Hf(HF)NF3* formation from Hf(NH)F4* on Hf/N-terminated HfN(100) / RPBE//rev-vdW-DF2 (remark: this method puts whole depositions too far uphill) / ΔE of reaction with adsorbates at infinite separation 2.72 eV
silicon native-oxide cluster Si(OSiH3)2(SiH3)-H: hydrolytic Si-H cleavage by water assisted by NH3 in aqueous solution, 3 further explicit waters, etchant at 1 mol/L, associative path / PBE0-D3(BJ)/SMD//B3LYP-D4 (remark: this method missed its lab check) / Gibbs energy of activation at 25 °C taken as the largest increase from the reactants or any preceding minimum 54.4 kJ/mol / common logarithm of the transition-state theory (TST) rate per bond per second in 1 molar etchant at 25 °C 3.3
gaseous ZrCl3(acac), name: (acetylacetonato)trichlorozirconium / G0W0@ωB97X-D3(BJ)//ωB97X-D3(BJ) (remark: not checked against measurements) / vertical ionization energy from occupied level 1 (counted from the HOMO, degenerate levels as one) 10.0 eV / vertical ionization energy from occupied level 2 (counted from the HOMO, degenerate levels as one) 10.8 eV / vertical ionization energy from occupied level 3 (counted from the HOMO, degenerate levels as one) 10.9 eV / vertical ionization energy from occupied level 4 (counted from the HOMO, degenerate levels as one) 10.9 eV / vertical ionization energy from occupied level 5 (counted from the HOMO, degenerate levels as one) 11.4 eV / vertical ionization energy from occupied level 6 (counted from the HOMO, degenerate levels as one) 11.6 eV
H interstitial in 4:1:1 (In:Ga:Zn) amorphous In-Ga-Zn oxide, 174-atom sample no. 6 / HISS + transition-state theory with r2SCAN prefactors (remark: a learned potential made the glass; the activation energy is too high, to judge by measurements) / log10 of the frequency factor D0 for diffusion in cm²/s, charge +1, 100–400 °C 0.6